Within HSE03, the neutral point defect V(Zn) in monoclinic Mg2O3Zn [P2_1/m] (24-atom simulation cell) is found to have a calculated widest gap near the Fermi level of 4.293 eV, a calculated gap between filled and empty levels of 0.000 eV, a net spin moment of the cell of 2 μB and a largest spin moment on one atom of 0.308 μB.

Within hybrid DFT (HSE06), a (11-20) slab of trigonal ordered Ga0.5Al0.5P0.5Sb0.5 [P3m1] (6.2 Å slab) is found to have an ionization energy of 5.48 eV.

trigonal Cd2Mg3S3Se3Zn [P31m] was studied in DFT-PBEsol, where its density equals 3.958 g/cm³, its mean distance to the nearest neighbour equals 2.444 Å, its lattice constant a equals 7.128 Å, its lattice constant c equals 6.640 Å, its mean distance from Cd to its 4 nearest neighbours equals 2.593 Å and its mean distance from Zn to its 4 nearest neighbours equals 2.401 Å.

The point defect Nb(Hf) (6-fold site) in rhombohedral Hf7O16Sr2 [R-3] (1 of 7 replaced) was studied in HSE06@PBE, where its calculated widest gap near the Fermi level equals 4.248 eV, its calculated gap between filled and empty levels equals 1.601 eV, its net spin moment of the cell equals 1 μB and its largest spin moment on one atom equals 0.650 μB.